DFT results

Formula  Space group  System  Theory  Strain energy [meV/atom]  Mean in-plane stress σ∥ (positive = tensile) [GPa]
Pb5Sn2S5Se2  R3m  -1.5% biaxial strain in the (10-10) plane  DFT (PBE)  3.452  -1.370